Computed values

| crystal | space group | case | theory | ionisation energy by the slab's functional [eV] | electron affinity by the slab's functional [eV] |
|---|---|---|---|---|---|
| GaAlP2 | P-4m2 | (100) surface | r2SCAN+rVV10 | 5.75 | 3.90 |
| tetragonal ThNI | No. 129 | (001)-oriented surface | r2SCAN+rVV10 | 6.18 | 3.14 |